Calculated properties

Q: What does SCAN give for SrAuO2 (space group P4/mmm)?
A: The calculated band gap is 0.00 eV.

Q: What does LDA give for Sn2Zn2Se3Te (space group Cm)?
A: The calculated band gap is 0.25 eV.

Q: What does evGW0@r²SCAN give for CdSiS3 (space group R-3)?
A: The calculated band gap is 2.52 eV.

Task: estimate the HSE06 result for V2Al3 (space group C2/m) (-1% uniaxial strain along [001]).
Answer: calculated band gap 0.00 eV

Task: estimate the r²SCAN+D3(BJ) result for Nb2SSe3 (space group P3m1).
Answer: calculated band gap 0.00 eV

Q: What does HSE06 give for K2SrSnTe4 (space group I-42m)?
A: The calculated band gap is 1.80 eV.

Task: estimate the HISS result for Mg4TeSe3 (space group Pm-3m) (+2% biaxial strain in the (111) plane, other dimensions held).
Answer: calculated band gap 2.24 eV

Q: What does HSE06 give for Zr2Ta2Rh (space group I4/mmm)?
A: The calculated band gap is 0.00 eV.